Simulation summary

Within r²SCAN+rVV10, the (11-20) face of TiS (titanium monosulfide) in P-6m2 (8.2 Å slab) (remark: doubtful: it includes the strain energy of another functional's geometry) is found to have a surface energy γ of 2.00 J m⁻².
Within DFT (PBEsol), the inverse Heusler Mn2RuSi(110) surface in F-43m (6.1 Å slab) (remark: doubtful) is found to have a surface energy γ of 2.83 J m⁻².
Within DFT-LDA, the Sn2PbSi(010) surface in P21/m (4.4 Å slab) (remark: doubtful: it includes the strain energy of another functional's geometry) is found to have a surface energy γ of 0.61 J m⁻².
Within DFT (PBEsol), the bcc indium(001) surface (11.2 Å slab) is found to have a surface energy γ of 0.53 J m⁻². In experiments on In (I4/mmm), the mean surface energy is 0.6 J/m².
Within DFT (PBEsol), the ordered Zr0.2Ti0.8N(001) surface in Immm (22.7 Å slab) is found to have a surface energy γ of 2.91 J m⁻².
the ZrTi2(10-10) surface in P6/mmm (4.0 Å slab) was studied in WC (remark: doubtful: it includes the strain energy of another functional's geometry), where its surface energy γ equals 2.20 J m⁻².
Within DFT-LDA, the Pb3S2Se(001) surface in Immm (12.7 Å slab) (remark: doubtful: it includes the strain energy of another functional's geometry) is found to have a surface energy γ of 0.62 J m⁻².
the baddeleyite titanium dioxide(001) surface (12.3 Å slab) was studied in DFT (PBE) (remark: doubtful: it includes the strain energy of another functional's geometry), where its surface energy γ equals 0.58 J m⁻². In the lab, TiO2 (rutile, P42/mnm) shows a mean surface energy of 2.2 J/m² (anhydrous surface).